Relaxed structures from a DFT study of the reaction SiH2* → SiH* + H* (further dissociation; following SiH4 → SiH3* + H* and then SiH3* → SiH2* + H*; the grafted Si is bonded to three Co of the surface) on bare Co(0001)

They can include metastable forms and reference structures, such as a clean host or a free molecule. Learned potentials proposed many of the starting structures, and made any amorphous part.

A slab (Co64H4Si, net moment 114 μB), relaxed in r2SCAN+rVV10 with the first 32 atoms held:
69
Lattice="9.8533 0 0 -4.9267 8.5332 0 0 0 22.5" pbc="T T F"
Co 0 1.422 6
Co 2.463 1.422 6
Co 4.927 1.422 6
Co 7.39 1.422 6
Co -1.232 3.555 6
Co 1.232 3.555 6
Co 3.695 3.555 6
Co 6.158 3.555 6
Co -2.463 5.689 6
Co 0 5.689 6
Co 2.463 5.689 6
Co 4.927 5.689 6
Co -3.695 7.822 6
Co -1.232 7.822 6
Co 1.232 7.822 6
Co 3.695 7.822 6
Co 1.232 0.711 8.001
Co 3.695 0.711 8.001
Co 6.158 0.711 8.001
Co 8.622 0.711 8.001
Co 0 2.844 8.001
Co 2.463 2.844 8.001
Co 4.927 2.844 8.001
Co 7.39 2.844 8.001
Co -1.232 4.978 8.001
Co 1.232 4.978 8.001
Co 3.695 4.978 8.001
Co 6.158 4.978 8.001
Co -2.463 7.111 8.001
Co 0 7.111 8.001
Co 2.463 7.111 8.001
Co 4.927 7.111 8.001
Co 1.231 3.556 10.047
Co 0.005 1.421 10.054
Co 2.461 1.42 10.061
Co 4.922 1.427 10.064
Co 7.388 1.422 10.055
Co -1.235 3.558 10.064
Co 3.696 3.563 10.071
Co 6.158 3.558 10.053
Co -2.473 5.7 10.092
Co -0.002 5.69 10.061
Co 2.466 5.687 10.059
Co 4.939 5.689 10.1
Co -3.701 7.812 10.098
Co -1.237 7.823 10.053
Co 1.227 7.824 10.059
Co 3.697 7.82 10.059
Co 1.216 0.71 12.006
Co 3.696 0.729 12.006
Co 6.166 0.706 11.973
Co 8.622 0.717 11.97
Co 0 2.842 11.967
Co 2.466 2.841 11.964
Co 4.915 2.841 12.005
Co 7.399 2.828 12.007
Co -1.218 4.974 12
Co 1.219 4.97 11.968
Co 3.672 4.98 12.033
Co 0.01 7.111 12.001
Co 2.44 7.118 11.994
Co 6.185 4.924 12.091
Co -2.432 7.135 12.097
Co 4.899 7.113 12.096
H 3.659 6.531 13.038
H 6.154 3.558 13.06
H -1.242 7.813 13.051
Si -3.663 6.396 13.757
H 6.141 6.341 15.246

A slab (Co64H4Si, net moment 113.9 μB), relaxed in r2SCAN+rVV10 with the first 32 atoms held:
69
Lattice="9.8533 0 0 -4.9267 8.5332 0 0 0 22.5" pbc="T T F"
Co 0 1.422 6
Co 2.463 1.422 6
Co 4.927 1.422 6
Co 7.39 1.422 6
Co -1.232 3.555 6
Co 1.232 3.555 6
Co 3.695 3.555 6
Co 6.158 3.555 6
Co -2.463 5.689 6
Co 0 5.689 6
Co 2.463 5.689 6
Co 4.927 5.689 6
Co -3.695 7.822 6
Co -1.232 7.822 6
Co 1.232 7.822 6
Co 3.695 7.822 6
Co 1.232 0.711 8.001
Co 3.695 0.711 8.001
Co 6.158 0.711 8.001
Co 8.622 0.711 8.001
Co 0 2.844 8.001
Co 2.463 2.844 8.001
Co 4.927 2.844 8.001
Co 7.39 2.844 8.001
Co -1.232 4.978 8.001
Co 1.232 4.978 8.001
Co 3.695 4.978 8.001
Co 6.158 4.978 8.001
Co -2.463 7.111 8.001
Co 0 7.111 8.001
Co 2.463 7.111 8.001
Co 4.927 7.111 8.001
Co 7.389 1.419 10.05
Co 1.232 3.556 10.049
Co -1.236 7.824 10.049
Co 0.004 1.423 10.055
Co 2.462 1.419 10.064
Co 4.923 1.427 10.056
Co -1.232 3.559 10.062
Co 3.691 3.567 10.065
Co 6.16 3.558 10.058
Co -2.47 5.706 10.097
Co -0.007 5.687 10.072
Co 2.464 5.688 10.059
Co 4.94 5.683 10.101
Co -3.705 7.81 10.094
Co 1.225 7.821 10.059
Co 3.696 7.818 10.057
Co 1.213 0.711 12.011
Co 3.706 0.733 12.008
Co 6.169 0.716 11.969
Co 8.621 0.711 11.968
Co 0.017 2.835 11.972
Co 2.468 2.84 11.969
Co 7.397 2.813 11.996
Co 4.919 2.851 11.971
Co -1.22 4.958 12.034
Co 1.222 4.971 11.968
Co 3.693 4.973 12.04
Co 0.009 7.104 11.998
Co 2.435 7.114 11.993
Co 6.195 4.935 12.09
Co 4.894 7.108 12.088
Co -2.426 7.168 12.082
H 7.312 4.158 13.047
H 3.657 6.535 13.035
H -1.233 7.812 13.057
Si -3.668 6.444 13.744
H -3.641 6.357 15.231

A slab (Co64H4Si, net moment 114.1 μB), relaxed in r2SCAN+rVV10 with the first 32 atoms held:
69
Lattice="9.8533 0 0 -4.9267 8.5332 0 0 0 22.5" pbc="T T F"
Co 0 1.422 6
Co 2.463 1.422 6
Co 4.927 1.422 6
Co 7.39 1.422 6
Co -1.232 3.556 6
Co 1.232 3.556 6
Co 3.695 3.556 6
Co 6.158 3.556 6
Co -2.463 5.689 6
Co 0 5.689 6
Co 2.463 5.689 6
Co 4.927 5.689 6
Co -3.695 7.822 6
Co -1.232 7.822 6
Co 1.232 7.822 6
Co 3.695 7.822 6
Co 1.232 0.711 8.001
Co 3.695 0.711 8.001
Co 6.158 0.711 8.001
Co 8.622 0.711 8.001
Co 0 2.844 8.001
Co 2.463 2.844 8.001
Co 4.927 2.844 8.001
Co 7.39 2.844 8.001
Co -1.232 4.978 8.001
Co 1.232 4.978 8.001
Co 3.695 4.978 8.001
Co 6.158 4.978 8.001
Co -2.463 7.111 8.001
Co 0 7.111 8.001
Co 2.463 7.111 8.001
Co 4.927 7.111 8.001
Co 1.232 3.556 10.045
Co 0 1.419 10.061
Co 2.461 1.419 10.06
Co 4.924 1.424 10.063
Co 7.389 1.423 10.063
Co -1.234 3.558 10.061
Co 3.696 3.559 10.06
Co 6.157 3.56 10.056
Co -2.474 5.695 10.096
Co -0.004 5.69 10.061
Co 2.466 5.691 10.061
Co 4.935 5.695 10.097
Co -3.696 7.81 10.097
Co -1.235 7.822 10.056
Co 1.23 7.823 10.063
Co 3.697 7.821 10.057
Co 1.232 0.723 12
Co 3.698 0.724 12.006
Co 6.158 0.712 11.977
Co 8.619 0.724 12.005
Co 0 2.843 11.963
Co 2.465 2.843 11.963
Co 4.918 2.836 12.007
Co 7.4 2.836 12.005
Co -1.22 4.971 11.999
Co 1.233 4.979 11.963
Co 3.685 4.972 11.999
Co 0.013 7.107 12.005
Co 2.451 7.108 12.005
Co 6.161 4.944 12.104
Co -2.431 7.127 12.103
Co 4.897 7.128 12.104
H 6.161 3.567 13.053
H -1.241 7.814 13.054
H 3.706 7.816 13.052
Si -3.692 6.403 13.77
H -3.686 6.403 15.261
